Calculated properties

PbTiS$_{3}$ (P4mm, tetragonal) | GGA-PBEsol | lowest optical phonon at the zone centre (negative if imaginary): 28.36 cm⁻¹
MgGeS$_{3}$ (R-3, rhombohedral) | GGA-PBEsol | calculated smallest direct gap: 1.046 eV
LiYS$_{2}$ (R-3m, rhombohedral) | r2SCAN+rVV10 | volume: 20.1 Å³ per atom
D022 TiAl3 (I4/mmm) | vdW-DF-C09 | density of states within about 0.2 eV of the Fermi level: 0.440 states/eV per atom | mean Fermi velocity: 4.644 10⁵ m/s